Computed values

At the DFT-r2SCAN level, a neutral Mg-on-Ga antisite defect (Mg_Ga) (site 2 of 2) in tetragonal Mg3Ga2Si3N8 in P-4 (32-atom cell) shows a cell spin magnetic moment of 1 μ_B and a maximum local spin moment of 0.107 μ_B.
At the DFT-HSE06 level, a neutral Co-on-Ni antisite in Co5Ni2Al5 in C2 (36-atom cell) (remark: doubtful: the cells may be in different spin or electronic states, so their differences needn't come from the stated change) shows a DOS near EF (about ±0.4 eV) of 0.225 states/eV per atom, a spin polarization near EF of -22.84 %, a cell spin magnetic moment of 27.8 μ_B and a maximum local spin moment of 1.947 μ_B.
According to DFT-PBEsol, the (101) surface of tetragonal Zr2Sn in I4/mcm (10.9 Å film) has a work function Φ of 3.70 eV.
At the rev-vdW-DF2 level, B substituting for C in Nb2C in Pnma (1 in 8) shows a DOS near EF (about ±0.4 eV) of 0.602 states/eV per atom.
At the DFT-HSE06 level, Cd substituting for Ga (site 3 of 3) in Ga3AlNAs3 in Pmm2 (1 in 12) shows a substitutional energy of 0.99 eV.
At the DFT-PBEsol level, the (001) surface of LaAu4 in I4/mmm (4.8 Å film) (remark: doubtful) shows a work function Φ of 3.98 eV.
At the DFT-r2SCAN level, the (001) surface of orthorhombic plumbous oxide in P2_12_12_1 (13.0 Å film) shows an ionization potential of 4.73 eV.
According to DFT (LDA), a neutral Sn monovacancy (V_Sn) in trigonal SnGe14C in P3m1 (64-atom cell) has a DOS near EF (about ±0.4 eV) of 0.169 states/eV per atom.